Computed values

PBEsol on HSE06 geometries predicts that a complex of a La dopant on a Hf site and a W dopant on a Hf site (LaHf–WHf) in monoclinic hafnium oxide (charge -2, spin 3/2, about C1 symmetry, nucleus: Hf with 7 O at 2.04 to 2.23 Å, 3.35 Å from the atom with the most spin) (remark: hardly checked against measurements for such a metal; the isotropic part lacks core polarization) has an isotropic component of the ¹⁷⁷Hf hyperfine tensor of 6.27 MHz and an axial part (A∥ − A_iso)/2 of the ¹⁷⁷Hf hyperfine tensor of -0.12 MHz.